* HCOOH* → HCOO* + H* on Ru(101̄5) with 1.2 chd per nm², 1.69 nm² cell, chd: 1,3-cyclohexadiene: RPBE//rev-vdW-DF2 (remark: not checked against measurements) reaction energy with each species adsorbed separately -1.34 eV
* Si₂CN₄ (silicon carbodiimide nitride) in Aea2, platinum substitutional on carbon (Pt_C): DFT-HSE06 nearest-neighbour Pt–N distance, charge state +1 1.73 angstrom, distance of the Pt atom from the lattice site, charge +1 0.97 angstrom, nearest-neighbour Pt–N distance, charge state 0 1.69 angstrom, distance of the Pt atom from the lattice site, charge 0 0.36 angstrom, nearest-neighbour Pt–N distance, charge state -1 1.74 angstrom, distance of the Pt atom from the lattice site, charge -1 0.47 angstrom
* Pca2_1 ZrO₂ (010) slab in vacuum (6 cation layers), polar axis c, with 2 HF taken up on each face per 27 Å² cell: one-shot HSE06 on r2SCAN+rVV10 orbitals and geometries (remark: not checked against measurements; the bare film is only metastable) ΔE_ads per HF vs. the bare slab (exothermic if negative) -2.153 eV
* amorphous In-Zn oxide (In:Zn = 1:2), O atom (bonded to 1 In and 3 Zn; 3.77 Å from the defect) at an O vacancy (charge 0; the missing O was bonded to 2 In and 2 Zn; nearest metals In at 1.8 Å, Zn at 1.8 Å, Zn at 2.5 Å, In at 2.7 Å and Zn at 3.1 Å): DFT-r2SCAN (remark: such values missed their lab check; a learned potential made the glass) NQCC C_Q for ¹⁷O -0.99 MHz, ηQ 0.35
* Mn substituting for Cu at the Σ5 (310)[001] symmetric tilt grain boundary in θ-CuAl2, 1.1 solute atoms per nm²: r2SCAN + Landauer transport (remark: this method missed its lab check on pure metals' clean boundaries; may include another fault beside the boundary; the solute hardly binds there; the solute's site lies off the boundary plane; the functionals differ widely on the added resistance; what a magnetic solute adds depends strongly on the functional; the functionals differ on the solute's moment; may not be converged) specific resistance for spin-up electrons 1.05 fΩ m², spin-down channel area-specific resistance 1.38 fΩ m²
* rhombohedral BTO, beryllium substitutional on barium (Be_Ba): DD-RSH-CAM lowest stable defect charge state 0.00 e
* Al2O3 on cation-terminated In0.5Ga0.5As(001), O vacancy (charge +2; 1.7 Å into the amorphous Al2O3 from the interface; nearest its centre are O at 1.7 Å, Al at 1.8 Å and Al at 2.0 Å) in a stack: PBEsol on HSE06 geometries (remark: atoms' shifts narrowly missed their lab check; one small model of the interface; the alloy is an ordered stand-in) initial-state shift in the 2p binding energy of one aluminum atom caused by the defect centered 2.3 Å away 0.55 eV, initial-state shift in the 1s binding energy of one oxygen atom caused by the defect centered 2.6 Å away 0.81 eV, initial-state shift in the 2p binding energy of one gallium atom caused by the defect centered 2.8 Å away 0.10 eV, initial-state ΔBE(O 1s) due to the defect (single atom, lower ΔBE of 2 site types 2.8 Å from defect center) 0.82 eV, initial-state O 1s core-level shift (CLS) in binding energy due to the defect for a single atom at 2.8 Å from its centre (higher in value of 2 inequivalent sites there) 1.09 eV, initial-state shift in the 2p binding energy of one aluminum atom caused by the defect centered 3.2 Å away 1.47 eV
* OH/H-terminated Si₀.₅Ge₀.₅(100) (OH on Si and H on Ge in each dimer, alternating sides of the row), etch step (*Ge)2(*GeH)Si(OH) + H2O(g) → (*Ge)2Si(OH)2 + *GeH2 (H2O breaking the Si-Ge dimer bond), at the Si that starts bonded to O at 1.66, Ge at 2.39, Ge at 2.39 and Ge at 2.46 Å, whose 2.46 Å bond breaks, 1.22 nm² cell: HSE06-D3(BJ)//r2SCAN+rVV10 (remark: r2SCAN+rVV10 missed its lab check on barriers; one random arrangement of the alloy) intrinsic activation barrier (referenced to the adsorbed reactants) 1.35 eV, transition-state energy minus the sum of the isolated reactant energies 0.79 eV, activation energy of the reverse reaction 1.61 eV
* Ir(111), with a quarter layer of O in fcc hollows (2×2), band of the antisymmetric C-H stretch of CH3 bonded to C (2 modes per cell) at the reacting site after the step Ru(EtCp)2 → C14H17Ru* + H* (Ru(EtCp)2 dissociates at a C-H bond of an ethyl's CH3), 1.0 nm² cell: rev-vdW-DF2 (remark: not checked against measurements; the product may have lower forms) integrated IR absorption intensity per cell, polarised along the surface normal 2.8 km/mol
* intermediate minimum along the reaction coordinate for Mo–O scission by HF in the water-solvated MoO₃ model cluster MoO₂(OH)-OMoO₂OH, 2 further explicit waters, etchant at 1 mol/L, a path on which the metal first binds the new group; at this point: with the bond whole and a new group other than water on the metal: ωB97M-V/SMD//B3LYP-D4 Wiberg bond order between the central Mo and the leaving O 0.66, IAO atomic charge at the Mo centre 1.92 e, IAO partial charge of the leaving oxygen atom -0.80 e, Wiberg bond index (WBI) for the new Mo-F bond 0.58
* In-Zn-O in the amorphous phase (In:Zn at. ratio 1:5), O atom (neighbours Zn at 1.99 Å (which has 3 O), Zn at 2.09 Å (5 O), Zn at 2.17 Å (4 O), Zn at 2.21 Å (4 O), In at 2.23 Å (6 O); 2.63 Å from the defect) at an O vacancy holding one H (charge +1; as H on metal; the missing O was bonded to 4 Zn; nearest metals Zn at 1.9 Å, Zn at 1.9 Å, Zn at 2.1 Å, Zn at 2.6 Å and Zn at 3.2 Å): DFT-r2SCAN (remark: not checked against measurements; a learned potential made the glass; without the cell's charged background, about 0.2 eV higher per unit of positive charge; with the core hole its sign may differ) initial-state contribution to the O 1s binding energy shift from the average over O atoms in the defect-free film 0.11 eV, O 1s binding energy shift in the initial-state approximation, relative to the same atom without the defect 0.35 eV
* H₂ on the Al-terminated (110) surface of γ-TiAl bearing 7.3 I atoms per nm², 1.37 nm² cell: rev-vdW-DF2 (remark: the surface itself rearranges; the layer rearranges into a lower form than its reference; an adsorbed state may be short-lived; the search may have missed a lower arrangement of the layer; may include a further rebuilding of the surface) net charge of the adsorbed species by Bader analysis -0.01 e, change in surface work function after adsorption 0.00 eV, highest harmonic vibrational frequency of the adsorbate 4278 cm⁻¹
* a-SiO₂ (4.1 F/nm²), N atom (bonded to 2 C and Mo) of intact adsorbed Mo(NtBu)2(NMe2)2, coverage 0.69 per nm²: r2SCAN ΔSCF on r2SCAN+rVV10 geometries (remark: its lab check passed, but had no case like this; one small patch, and a learned potential made the glass; the surface is metastable, as it has a lower form) N 1s binding energy (referenced to the vacuum level of the adsorbate-free surface, calibrated to one measured line) 403.94 eV
* CH3 adsorbed on Mo(110) precovered with 6.2 I per nm², 1.12 nm² cell: rev-vdW-DF2 net charge of the adsorbed species by Bader analysis -0.50 e, change in surface work function after adsorption -0.05 eV, highest harmonic vibrational frequency of the adsorbate 2862 cm⁻¹
* fluorine-terminated bixbyite-type In₂O₃(111) with a F surface density of 3.4 nm⁻², reaction In* + F* + NH3(g) → In(NH2)* + HF(g) at a top In atom (originally bonded to 3 O and 3 F), 1.78 nm² cell: RPBE//r2SCAN+rVV10 (remark: not checked against measurements) reaction energy for uptake of the ligand 0.63 eV
* hydrolytic Si–N scission mediated by aqueous HF in a Si(NH₂)₃-NH₂ cluster representing silicon nitride, 3 further explicit waters, etchant at 1 mol/L, associative path: ωB97M-V/C-PCM//B3LYP-D4 (remark: this method missed its lab check; another of the molecules may react from a side branch more easily; ωB97M-V's Si-N barriers are far below those from measured etch rates) largest free energy barrier at 25 °C measured from the reactants or any preceding minimum 34.8 kJ/mol, decadic logarithm of the Eyring–Polanyi rate per bond in s⁻¹ at 25 °C with etchant at 1 mol dm⁻³ 6.7